Simulation summary

Cl on O's site in amorphous InGaZnO4 (cooled at 270 K/ps) (at an O site originally bonded to Ga at 1.83 Å, Zn at 2.02 Å, In at 2.14 Å, In at 2.21 Å) was studied in HSE06 (relaxed in HSE06) (remark: a learned potential made the glass; not checked against measurements; one site in one model; includes a lasting rearrangement of the glass), where its (+1/-1) thermodynamic transition level below the conduction band edge equals -0.35 eV.